Within MACE-MPA-0 (machine-learned potential), Co2Pd3Fe in Pmm2 is found to have a formation energy of 0.00 eV per atom.

Cs2KHS2O8 in C2/m was studied in r2SCAN+D3(BJ)-ATM, where its formation energy equals -1.90 eV per atom.

LiCu2F6 in P321 was studied in TPSS (remark: doubtful: it includes the strain energy of another functional's geometry), where its formation energy equals -1.73 eV per atom.

La2Pt2Pd2P3 in I-4m2 was studied in PET-MAD-S 1.6 (machine-learned potential), where its formation energy equals -1.23 eV per atom.

RuCuZn2 in R-3m was studied in r²SCAN, where its formation energy equals 0.01 eV per atom.

MgScBi in P4/nmm was studied in LDA (remark: doubtful: it includes the strain energy of another functional's geometry), where its formation energy equals -0.45 eV per atom.

Within LDA, WRe2S4Se2 in P-6m2 (remark: doubtful: it includes the strain energy of another functional's geometry) is found to have a formation energy of -0.48 eV per atom.

CoNiCu4Al4 in Cm was studied in PET-OMat-S (machine-learned potential), where its formation energy equals -0.20 eV per atom.

HfMgTi2Sb2 in I4mm was studied in PBEsol, where its formation energy equals -0.42 eV per atom.

NbCoNiAl in P-43m was studied in MS-B86bl (remark: doubtful: it includes the strain energy of another functional's geometry), where its formation energy equals -0.48 eV per atom.

Within optPBE-vdW, TiPtSi in Pnma is found to have a formation energy of -0.94 eV per atom.

Mg2NiCd in Fm-3m was studied in RPA@r2SCAN, where its formation energy equals -0.05 eV per atom.

CaMgAuSi2 in I-4m2 was studied in AM05, where its formation energy equals -0.50 eV per atom.

Hf3SnSe7Te in P3m1 was studied in rev-vdW-DF2, where its formation energy equals -1.04 eV per atom.

Within r²SCAN, InAl3N2P2 in P3m1 is found to have a formation energy of -0.59 eV per atom.

Within WC, WTiSn2Te8 in C2/m (remark: doubtful: it includes the strain energy of another functional's geometry) is found to have a formation energy of -0.15 eV per atom.

Within HSE06, Y4Ni3Pt in P4/mmm (remark: doubtful: it includes the strain energy of another functional's geometry) is found to have a formation energy of -0.63 eV per atom.

Sc3Pt2Ag in P4/mmm was studied in PBEsol, where its formation energy equals -0.92 eV per atom.

Ni2MoTe6 in C2/m was studied in r2SCAN+rVV10 (remark: not the ground state; doubtful: the cells may differ in a second way, such as a distortion that only some of them made, so their differences needn't come from the stated change), where its formation energy equals -0.15 eV per atom.

Within HSE06+D3(BJ), ReMo3S2Se4Te2 in P3m1 (remark: doubtful: it includes the strain energy of another functional's geometry) is found to have a formation energy of -0.55 eV per atom.

Within AM05, FePdNi in I4mm (remark: doubtful: it includes the strain energy of another functional's geometry) is found to have a formation energy of -0.02 eV per atom.

YAg2Si2 in I4/mmm was studied in r²SCAN, where its formation energy equals -0.43 eV per atom.

In2SnN in P63/mmc was studied in r²SCAN, where its formation energy equals 0.25 eV per atom.

Within r²SCAN, Nb2WTiO8 in Cmmm is found to have a formation energy of -2.69 eV per atom.

CdBeTiSe4 in I-4 was studied in r²SCAN, where its formation energy equals -0.89 eV per atom.

Ca3SnGe5P6 in Cm was studied in SCAN (remark: doubtful: it includes the strain energy of another functional's geometry), where its formation energy equals -0.49 eV per atom.

Cr3SnO8 in P2 was studied in LDA (remark: doubtful: it includes the strain energy of another functional's geometry), where its formation energy equals -2.13 eV per atom.

YZnGa in P-6m2 was studied in RPA@r2SCAN (remark: doubtful: it includes the strain energy of another functional's geometry), where its formation energy equals -0.61 eV per atom.

LaRu3B2 in P6/mmm was studied in PBEsol, where its formation energy equals -0.41 eV per atom.

Ti3Se5 in C2/c was studied in PBEsol, where its formation energy equals -1.15 eV per atom.

CsRb3Zn2Sn2 in Pm was studied in PET-OMAD-S (machine-learned potential), where its formation energy equals -0.15 eV per atom.

Within OFR2, FeCl2F6 in R-3 (remark: doubtful: it includes the strain energy of another functional's geometry) is found to have a formation energy of -1.26 eV per atom.